Computed values

## Cl₂O₇ (space group C2/c, monoclinic)
r²SCAN+D4 results
theoretical smallest valence-to-conduction band separation at the same k-point: 4.78 eV

## ZnSmCsTe₃ (space group Cmcm, orthorhombic)
DFT-PBEsol results
f-electron excitation energy to the unoccupied bands in the Hubbard-I approximation: 6.8 eV

## ordered Ba₀.₅Sr₀.₅Au₂O₂ (space group I4̄m2, tetragonal)
r²SCAN+rVV10 results
V/N: 17.9 Å3/atom

## ThXeO₄F₄ (space group F4̄3m, cubic)
DFT-r2SCAN results
r2SCAN electronic dielectric constant: 1.86

## brownmillerite GaCoSr₂O₅ (space group Pnma, orthorhombic)
r²SCAN+U results
V/N: 13.4 Å3/atom

## MnLaO₃ (space group C2/c, monoclinic)
r²SCAN+U results
density: 6.64 g cm⁻³
density of states at the Fermi level: 0.05 per eV per atom
measured: MnLaO3 (distorted perovskite, pseudocubic): density = 6.89 g/cm³ (calculated from crystal structure)

## MgB₂O₄ (space group I4̄, tetragonal), start: r²SCAN
G0W0@r²SCAN results
minimum direct gap from r²SCAN-based G₀W₀: 10.42 eV
G₀W₀/r²SCAN gap difference Eg(direct) − Eg(fundamental): 0.30 eV

## LaCuOS (space group P4/nmm)
DFT-r2SCAN results
r2SCAN electronic dielectric constant: 6.67

## Pb₄O₈BP (space group P2₁/c, monoclinic)
r²SCAN+rVV10 results
elastic shear modulus: 28 GPa
Young's modulus: 73 GPa

## Ni₂SiP₃ (space group Pm, monoclinic)
DFT-r2SCAN results
density: 4.78 g cm⁻³
E_hull (compound itself excluded from the hull): 63 meV/atom
cohesive energy: 4.38 eV atom⁻¹
density of states at the Fermi level: 0.18 per eV per atom

## Fe₂La₂O₃Te₂ (space group I4/mmm, tetragonal)
DFT-r2SCAN results
theoretical smallest valence-to-conduction band separation at the same k-point: 0.68 eV

## Fe5O8 (space group C2/m)
r²SCAN+U results
maximum atomic magnetic moment μ_max: 3.88 μ_B
spontaneous magnetization: 0.33 T
energetic preference for ferromagnetism over the lowest-lying alternative ordering: -254 meV per magnetic atom

## Ta₂CaO₆ (space group R3, rhombohedral)
r²SCANh results
theoretical band gap: 4.31 eV
measured: Ta2CaO6 (phase not stated): band gap = 4.0 eV

## GaAgP₂Se₆ (space group P3̄1c, trigonal), start: r²SCAN
GW (G0W0@r²SCAN) results
theoretical band gap: 1.43 eV
measured: GaAgP2Se6 (α, orthorhombic, Pbca): band gap = 2.6 eV

## Dy2O2Te (space group I4/mmm)
DFT-HSE06 results
remark: 4f levels left out
theoretical smallest valence-to-conduction band separation at the same k-point: 2.99 eV

## CoBiO₃ (space group R3, rhombohedral)
DFT-r2SCAN results
formation energy per atom: -1.21 eV atom⁻¹